Calculated properties

Calculations on tetragonal CsLi2NbS4 [I-42m, no. 121] with r2SCAN+rVV10 yield an in-plane (ab) hole effective mass of 1.3 m_e and an effective mass of holes in the c direction of 2.8 m_e. With HSE06, we obtain for tetragonal Cs3ZnH5 [I4/mcm, no. 140] a calculated direct band gap of 3.70 eV and a calculated band-gap energy (incl. SOC) of 3.70 eV. Calculations on orthorhombic Mo2FePt [Pmmm, no. 47] with r2SCAN yield a magnetization M of 0.00 μB per atom. With r2SCAN, we obtain for monoclinic KCrO3Cl [P21/c, no. 14] a shear modulus of 7.3 GPa, a Young's modulus of 19.1 GPa, a Poisson ratio of 0.30, a ρ of 2.55 g/cm^3, a bulk modulus −V(∂P/∂V) of 14.9 GPa and a universal anisotropy index A^U of 2.3. Experiment gives it a density of 2.497 g/cm³ (312 K). Calculations on C6H14S2Te [P-1] with r2SCAN+rVV10 yield a calculated direct band gap of 3.05 eV and a calculated band-gap energy (incl. SOC) of 2.91 eV. With r2SCAN+U, we obtain for triclinic Li4Sn3V5O16 [P1, no. 1] a Sn 5s orbital occupancy per atom of 0.6, a centroid of the occupied Sn 5s PDOS (E_VBM = 0) of -7.87 eV, a Sn 5p orbital occupancy per atom of 0.9, a centroid of the occupied Sn 5p PDOS (E_VBM = 0) of -5.60 eV, a V 3d orbital occupancy per atom of 3.0 and a centroid of the occupied V 3d PDOS (E_VBM = 0) of -2.48 eV. With r2SCAN shifted to the HSE06 gap, we obtain for TmWO4Cl [P-1] an index of refraction at 47° to the b-axis for a wavelength of 589 nm of 1.89, a refractive index at 589 nm at 24° to the c axis of 1.95 and a real part of the refractive index at 589 nm with the electric field 47° off the a axis of 1.96. With r2SCAN, we obtain for monoclinic La8IrPt2C [P2/m, no. 10] a width of the hyperbolic region of 0.00 eV and a mean imaginary part of the interband dielectric function from 800 to 2500 nm of 33. With r2SCAN+rVV10, we obtain for monoclinic C14H16CuN2O6 [P21/c, no. 14] a minimum H–O interatomic distance of 0.98 Å, a minimum H–C interatomic distance of 1.08 Å, a minimum C–O interatomic distance of 1.25 Å, a minimum N–C interatomic distance of 1.34 Å, a smallest carbon–carbon separation d_min of 1.38 Å and a minimum N–Cu interatomic distance of 2.00 Å. With r2SCAN, we obtain for hexagonal ZrRuC [P-62m, no. 189] a g(E_F) of 0.45 per eV per atom. Calculations on orthorhombic CaIn2S4 [Imma, no. 74] with r2SCAN yield a bulk elastic modulus of 68 GPa. With r2SCAN, we obtain for monoclinic NaIrF5 [C2/c, no. 15] a minimum Ir–F interatomic distance of 1.91 Å and a minimum Na–F interatomic distance of 2.23 Å. With r2SCAN+U, we obtain for monoclinic Tl3PuF7 [Cm, no. 8] a Pu 5f orbital occupancy per atom of 4.6, a centroid of the occupied Pu 5f PDOS (E_VBM = 0) of -1.38 eV, a F 2p orbital occupancy per atom of 5.5 and a centroid of the occupied F 2p PDOS (E_VBM = 0) of -2.98 eV. Calculations on triclinic AgPbAsO4 [P-1, no. 2] with r2SCAN yield an Ag 4d orbital occupancy per atom of 9.8, a centroid of the occupied Ag 4d PDOS (E_VBM = 0) of -2.36 eV, a Pb 6s orbital occupancy per atom of 1.8, a centroid of the occupied Pb 6s PDOS (E_VBM = 0) of -5.82 eV, a Pb 6p orbital occupancy per atom of 1.0 and a centroid of the occupied Pb 6p PDOS (E_VBM = 0) of -3.74 eV. Calculations on orthorhombic GdNiIn2 [Cmcm, no. 63] with r2SCAN yield a minimum Ni–In interatomic distance of 2.66 Å and a minimum Gd–Ni interatomic distance of 2.91 Å. With r2SCAN, we obtain for orthorhombic BaLa2Ti3O10 [Cmcm, no. 63] a convex hull distance ΔE_hull of 0.0 meV/atom, an atomization energy per atom of 6.84 eV per atom and a ρ of 5.60 g/cm^3.